DFT results

crystal & space group & system & functional & remark & surface energy γ [J/m2] \\
\hline
galena (lead(II) sulfide) & - & (110) surface, 12.5 Å thick & DFT-PBEsol & - & 0.40 \\
Hf$_2$ZrC$_3$ (10$\bar{1}$0) surface & #164 & 5.7 Å thick & r²SCAN+rVV10 & doubtful: it includes the strain energy of another functional's geometry & 4.42 \\
In2Ga3PAs4 & I-4m2 & (100) surface, 8.2 Å film & TPSS & doubtful: it includes the strain energy of another functional's geometry & 0.51 \\
NaLiCl$_2$ (110) surface & #123 & 10.7 Å thick & DFT-PBEsol & - & 0.13 \\